Calculated properties

r2SCAN meta-GGA run on sapphire (Al2O3), N_{O} defect, net charge +5, off-centre N in the optimised geometry, akin to an interstitial with an adjacent vacancy finished: distance from N to O (the 2 nearest O among the neighbors of N and of its starting site) = 1.28 Å, stretching force constant between N and O (the 2 nearest O among the neighbors of N and of its starting site) = 36.8 eV/Å², distance from N to Al (the 2 nearest Al among the neighbors of N and of its starting site) = 2.82 Å, stretching force constant between N and Al (the 2 nearest Al among the neighbors of N and of its starting site) = 0.5 eV/Å², distance from N to Al (the 3rd to 4th nearest Al among the neighbors of N and of its starting site) = 3.08 Å, stretching force constant between N and Al (the 3rd to 4th nearest Al among the neighbors of N and of its starting site) = 0.5 eV/Å²
r2SCAN meta-GGA run on monoclinic ZrO2 [P21/c], N on O's site, threefold O site, charge -1 finished: distance from N to O (the nearest O) = 2.62 Å, stretching force constant between N and O (the nearest O) = 4.8 eV/Å², distance from N to O (the 2nd nearest O) = 2.63 Å, stretching force constant between N and O (the 2nd nearest O) = 4.7 eV/Å²